crystal & space group & case & method & remark & result & lab value \\
\hline
cobalt nickel silicide CoNiSi2 & Pmc2_1 & pressure: 12 GPa & MACE-MPA-0 (machine-learned potential) & - & atomic volume 11.2 Å³ per atom & - \\
GaAsP2S6 & R3 & - & rVV10 & - & electron band mass 1.26 m₀ & - \\
In5PAs4 & R3m & - & PET-OMAD-S (machine-learned potential) & without LO-TO splitting & highest Γ-point phonon frequency 310 cm⁻¹ & - \\
Mg4SSeTe2 & Amm2 & - & PET-OMAD-S (machine-learned potential) & - & atomic volume 28.5 Å³ per atom & - \\
anatase TiO2 & I41/amd & - & r²SCAN & doubtful: it includes the strain energy of another functional's geometry & ΔHf -3.37 eV/atom & formation enthalpy -218.1 kcal/mol (anatase, 298 K) \\
bismuth lead hafnium oxide Bi2PbHfO6 & R-3 & pressure: 3 GPa & GGA-PBE & - & electron band mass 0.64 m₀ & - \\
VOF & Pnma & - & MACE-MPA-0 (machine-learned potential) & - & relative energy E_rel (reference: R-3 structure) 2.47 meV/atom & - \\
aluminum gallium nitride Al5GaN6 & P31m & uniaxial strain ∥ [0001]: -4.5% & GGA-PBEsol & without LO-TO splitting & highest Γ-point phonon frequency 743 cm⁻¹ & - \\